Simulation summary

Crystal, System, Method, Remark, Relative energy with respect to the ferroelectric Pca2_1 phase [meV per formula unit]
tetragonal polymorph of ZrO₂ (P42/nmc) with tin replacing 6.25% of the host cations, "stress-free, one quasi-random Zr30Sn2O64 cell", DFT-r2SCAN, the same calculation in r2SCAN+rVV10 missed its lab check, 27.6
"antipolar HfO₂ (orthorhombic, Pbca, No. 61) with an overall Zr cation-site occupancy of 25% and dopants filling consecutive cation planes in sequence parallel to the polar phase's ac plane", "stress-free, Hf24Zr8O64 cell", r2SCAN+rVV10, not checked against measurements, -18.3
non-polar orthorhombic Hf₀.₅Zr₀.₅O₂ (space group Pbcn) co-doped with 6.25 cat.% In and 6.25 cat.% Ta, "stress-free, one quasi-random Hf14Zr14In2Ta2O64 cell", HSE06 on r2SCAN+rVV10 geometries, not checked against measurements, -2.8
"Y,Ge-codoped t-Hf₀.₅Zr₀.₅O₂ (P42/nmc) with 6.25% Y and 3.12% Ge on the cation sublattice and 1.56% of O sites vacant for charge compensation", "stress-free, one quasi-random Zr15Hf14Y2GeO63 cell", r2SCAN+rVV10, this method missed its lab check, -8.4